Computed values

When S2Sc2Se in Immm, No. 71 is calculated with TASK, the theoretical excess of the least direct gap over the band gap in TASK is 0.24 eV.
We ran TASK on AlSe3Y in Pm, No. 6 and found that its theoretical excess of the least direct gap over the band gap in TASK is 0.07 eV.
When O12Y4Zr3 in P-1, No. 2 is calculated with TASK, the theoretical excess of the least direct gap over the band gap in TASK is 0.15 eV.
When MgSn2O5 in Cmcm is calculated with TASK, the theoretical excess of the least direct gap over the band gap in TASK is 0.14 eV.
When CuLiO6Ta2 in R3, No. 146 is calculated with TASK, the theoretical excess of the least direct gap over the band gap in TASK is 0.00 eV.
When NbNi2ScSn2 in I-42d, No. 122 is calculated with TASK, the theoretical excess of the least direct gap over the band gap in TASK is 0.00 eV.
We ran TASK on CaAlSiO4F in C2/c and found that its theoretical excess of the least direct gap over the band gap in TASK is 0.00 eV.
We ran TASK on O10Sn4Ti in P-1, No. 2 and found that its theoretical excess of the least direct gap over the band gap in TASK is 0.22 eV.
When GaO6Pr3 in Cmc21, No. 36 is calculated with TASK (remark: 4f levels left out), the theoretical excess of the least direct gap over the band gap in TASK is 0.15 eV.
When BaSrMgWO6 in F-43m is calculated with TASK, the theoretical excess of the least direct gap over the band gap in TASK is 0.06 eV.
When MgCrO4 in C2/m is calculated with TASK, the theoretical excess of the least direct gap over the band gap in TASK is 0.00 eV.
We ran TASK on ilmenite cadmium titanate and found that its theoretical excess of the least direct gap over the band gap in TASK is 0.06 eV.
We ran TASK on Ca2ScTaO6 in P21/c and found that its theoretical excess of the least direct gap over the band gap in TASK is 0.00 eV.
We ran TASK on SrGeO3 in Pm-3m and found that its theoretical excess of the least direct gap over the band gap in TASK is 0.80 eV.
When Ca3In2O6 in Pmc21, No. 26 is calculated with TASK, the theoretical excess of the least direct gap over the band gap in TASK is 0.00 eV.
When Ba3Lu4O9 in R3 is calculated with TASK, the theoretical excess of the least direct gap over the band gap in TASK is 0.08 eV.